Simulation summary

According to r2SCAN on HSE06 geometries, substitutional indium on the hafnium site in monoclinic HfO2 (charge +1, spin 1, about C1 symmetry) (remark: a lower, rearranged state exists) has a sum of Hf atomic spin populations of -0.07 electrons, a sum of In atomic spin populations of 0.00 electrons and a sum of O atomic spin populations of 2.08 electrons.